HSE run on Ga₃AlP₂Sb₂ (P3m1, no. 156) (remark: doubtful: it includes the strain energy of another functional's geometry) finished: E_f = -0.3 eV/atom
PET-OMat-S (machine-learned potential) run on YInSe₂ (R3̄m, no. 166) finished: E_f = -1.3 eV/atom
SCAN run on Ta₂V₂CN₃ (Pmm2, no. 25) (remark: doubtful: it includes the strain energy of another functional's geometry) finished: E_f = -0.9 eV/atom
GGA-PBEsol run on Li₂HgSiTe₄ (I4̄2m, no. 121) finished: E_f = -0.4 eV/atom